{"formula": "Ti4AlC3", "sg": "P63/mmc", "xc": "r2SCAN", "surface energy of the lowest termination of the easiest face at the C-rich limit [J/m²]": 1.50, "work function of the lowest termination of the easiest face at the C-rich limit [eV]": 4.30}